{"formula": "monoclinic TiHf5C2N4", "sg": "C2/m", "case": "under biaxial strain of +1.5% in the (001) plane, other dimensions fixed", "xc": "PET-MAD-S 1.6 (machine-learned potential)", "strain energy Es [meV atom⁻¹]": 8.756, "⟨σ∥⟩ (tension positive) [GPa]": 7.720}
{"formula": "trigonal strontium tantalum oxide SrTa2O6", "sg": "P-31m", "case": "(10-10) biaxial strain, ε = +2.4%", "xc": "MS0", "strain energy Es [meV atom⁻¹]": 7.362, "⟨σ∥⟩ (tension positive) [GPa]": 3.551}
{"formula": "normal spinel Al2MgO4", "case": "(110) biaxial strain, ε = -0.5%", "xc": "GGA-PBEsol", "strain energy Es [meV atom⁻¹]": 0.688, "⟨σ∥⟩ (tension positive) [GPa]": -1.986}
{"formula": "trigonal Bi2Sb4SeTe8", "sg": "P3m1", "case": "shear strain of +6.75% between the [1-100] and [11-20] directions", "xc": "PET-OMat-S+D3(BJ) (machine-learned potential)", "strain energy Es [meV atom⁻¹]": 9.381, "shear stress [GPa]": 1.394}